Computed values

At the r2SCAN level, tetragonal Ba₃Cu₂Zn (P4/mmm) shows an interband ε2 at 0.5 eV of 38, an interband ε2 at 0.75 eV of 11, an interband ε2 at 1 eV of 7.9, an interband ε2 at 1.25 eV of 11, an interband ε2 at 1.5 eV of 10 and an interband ε2 at 2 eV of 5.8.
According to r2SCAN+U, tetragonal Fe₂RhO₆ (P4₂/mnm) has an interband ε2 at 3 eV of 6.1 and an interband ε2 at 5 eV of 5.8.
According to r2SCAN, tetragonal La₂Pd₃P₄ (P4̄m2) has an interband ε2 at 3 eV of 12 and an interband ε2 at 5 eV of 7.8.
At the r2SCAN level, cubic Zr₃Zn₃C (Fd3̄m) shows an interband ε2 at 0.5 eV of 52, an interband ε2 at 0.75 eV of 45, an interband ε2 at 1 eV of 48, an interband ε2 at 1.25 eV of 32, an interband ε2 at 1.5 eV of 27 and an interband ε2 at 2 eV of 19.
At the r2SCAN level, hexagonal Sc₃PtCu₂In₃ (P6̄2m) shows an interband ε2 at 3 eV of 10 and an interband ε2 at 5 eV of 8.6.
At the r2SCAN level, monoclinic PtAuZn₄ (C2/m) shows an interband ε2 at 0.5 eV of 60, an interband ε2 at 0.75 eV of 35, an interband ε2 at 1 eV of 24, an interband ε2 at 1.25 eV of 24, an interband ε2 at 1.5 eV of 16 and an interband ε2 at 2 eV of 10.
According to r2SCAN+U, tetragonal CaNiO₃ (I4/mcm) has an interband ε2 at 3 eV of 4.9 and an interband ε2 at 5 eV of 2.0.
At the r2SCAN+U level, Sr4Fe3InO12 (Im-3m) shows an interband ε2 at 3 eV of 7.3 and an interband ε2 at 5 eV of 1.4.
According to r2SCAN, tetragonal V₅W₄Ru (P4/mmm) has an interband ε2 at 3 eV of 22 and an interband ε2 at 5 eV of 19.
According to r2SCAN, rhombohedral Sr₃Pt₈Bi (R3m) has an interband ε2 at 0.5 eV of 74, an interband ε2 at 0.75 eV of 57, an interband ε2 at 1 eV of 37, an interband ε2 at 1.25 eV of 23, an interband ε2 at 1.5 eV of 20 and an interband ε2 at 2 eV of 20.
According to r2SCAN, monoclinic SrPt₃Si (C2/m) has an interband ε2 at 3 eV of 12 and an interband ε2 at 5 eV of 5.5.
At the r2SCAN level, orthorhombic Y₃Ni₄Ge₂Si₂ (Immm) shows an interband ε2 at 0.5 eV of 26, an interband ε2 at 0.75 eV of 21, an interband ε2 at 1 eV of 22, an interband ε2 at 1.25 eV of 21, an interband ε2 at 1.5 eV of 16 and an interband ε2 at 2 eV of 17.
At the r2SCAN level, tetragonal HoCu₄Al₈ (I4/mmm) shows an interband ε2 at 0.5 eV of 78, an interband ε2 at 0.75 eV of 77, an interband ε2 at 1 eV of 53, an interband ε2 at 1.25 eV of 50, an interband ε2 at 1.5 eV of 40 and an interband ε2 at 2 eV of 33.
According to r2SCAN+rVV10, tetragonal SnSb (I4mm) has an interband ε2 at 0.5 eV of 0.04, an interband ε2 at 0.75 eV of 2.8, an interband ε2 at 1 eV of 20, an interband ε2 at 1.25 eV of 19, an interband ε2 at 1.5 eV of 25 and an interband ε2 at 2 eV of 25.
According to r2SCAN+rVV10, rhombohedral Y₈RhGe₃Te₄ (R3̄m) has an interband ε2 at 3 eV of 11 and an interband ε2 at 5 eV of 9.6.
According to r2SCAN, MgAgSn (I4/mmm) has an interband ε2 at 0.5 eV of 133, an interband ε2 at 0.75 eV of 75, an interband ε2 at 1 eV of 35, an interband ε2 at 1.25 eV of 23, an interband ε2 at 1.5 eV of 16 and an interband ε2 at 2 eV of 9.0.
According to r2SCAN, tetragonal Ta₄ZnGa (P4/mcc) has an interband ε2 at 0.5 eV of 39, an interband ε2 at 0.75 eV of 30, an interband ε2 at 1 eV of 29, an interband ε2 at 1.25 eV of 26, an interband ε2 at 1.5 eV of 23 and an interband ε2 at 2 eV of 22.
According to r2SCAN, orthorhombic Rh₅IrGa₆ (Immm) has an interband ε2 at 0.5 eV of 18, an interband ε2 at 0.75 eV of 19, an interband ε2 at 1 eV of 21, an interband ε2 at 1.25 eV of 21, an interband ε2 at 1.5 eV of 17 and an interband ε2 at 2 eV of 15.
According to r2SCAN, orthorhombic TaMo₅ (Cmmm) has an interband ε2 at 3 eV of 23 and an interband ε2 at 5 eV of 20.
At the r2SCAN level, Mg8IrSn2 (Immm) shows an interband ε2 at 0.5 eV of 41, an interband ε2 at 0.75 eV of 19, an interband ε2 at 1 eV of 16, an interband ε2 at 1.25 eV of 20, an interband ε2 at 1.5 eV of 29 and an interband ε2 at 2 eV of 34.
At the r2SCAN level, VRhIrZn (F-43m) shows an interband ε2 at 3 eV of 31 and an interband ε2 at 5 eV of 9.1.
According to r2SCAN, Ba2PdCu3Sn4 (P-4m2) has an interband ε2 at 3 eV of 9.5 and an interband ε2 at 5 eV of 6.0.
At the r2SCAN level, trigonal HfAl₄C₄ (P3̄m1) shows an interband ε2 at 0.5 eV of 3.4, an interband ε2 at 0.75 eV of 2.8, an interband ε2 at 1 eV of 2.1, an interband ε2 at 1.25 eV of 3.9, an interband ε2 at 1.5 eV of 6.2 and an interband ε2 at 2 eV of 8.3.
According to r2SCAN, tetragonal NbPd₁₂Al₃ (P4/mmm) has an interband ε2 at 3 eV of 17 and an interband ε2 at 5 eV of 5.7.